- rhombohedral B2NSb (space group R3m): hybrid DFT (HSE06) volume 11.9 A^3/atom
- tetragonal Sc4Zr2Al2ON (space group I4/mmm): hybrid DFT (HSE06) (remark: without LO-TO splitting) ω_max(Γ) 562 cm-1
- orthorhombic NbSi2 (niobium disilicide) (space group Cmcm): DFT (r2SCAN) lowest optical-branch frequency at the BZ center (negative for an imaginary mode) 113.7 cm-1
- hexagonal Nb3Co2In3 (space group P-62m): DFT (LDA) magnetic moment 0.17 μB per atom
- monoclinic Cu2Ga2SeS3 (space group C2): hybrid DFT (HSE06) density 4.652 g/cc, avg. NN distance rNN 2.317 Å, lattice constant a 11.96 Å, unit cell dimension b 5.423 Å, lattice parameter c 5.448 Å, cell angle beta (conventional cell) 116.8 degrees
- tetragonal Ti4AuZn (space group P4/mmm): DFT-PBEsol C33 154.9 GPa, C44 111.0 GPa, intraband plasma frequency ωp (isotropic average) 3.099 eV, Drude plasma frequency for light polarized in the basal plane 3.211 eV, c-axis Drude plasma frequency 2.861 eV, ρ × λ (directional average) 15.44 10⁻¹⁶ Ω m²
- tetragonal Be4SeTe3 (space group P-4m2), pressure: 2 GPa: DFT-PBEsol volume 20.2 A^3/atom
- monoclinic Ga5P2As3 (space group C2): DFT-PBEsol hole effective mass (harmonic mean over directions) 0.132 mₑ, Hill-averaged shear modulus GH 47.06 GPa, E_Hill 116.8 GPa, Poisson's ratio (Hill) 0.241, calculated Vickers hardness (empirical relation) 7.105 GPa
- orthorhombic Ir2Rh (space group Immm): HISS+SOC electronic density of states near the Fermi level (within about 0.2 eV) 0.635 states/eV per atom, Fermi velocity averaged over the Fermi surface 6.323 10⁵ m/s
- CsCdAs (space group P4/nmm): DFT-PBEsol Hill-averaged shear modulus GH 14.10 GPa, E_Hill 34.43 GPa, C11 55.74 GPa, C12 9.24 GPa, C13 11.45 GPa
- tetragonal Ba2TiTaO6 (space group P4/mmm): PBEsol+DMFT largest persistent d-electron local moment in the paramagnet 0.231 μB, max. instantaneous d moment 1.246 μB, mass enhancement m*/m 1.306
- TiV4Mo3 (space group P4/mmm): SCAN electronic density of states near the Fermi level (within about 0.2 eV) 1.238 states/eV per atom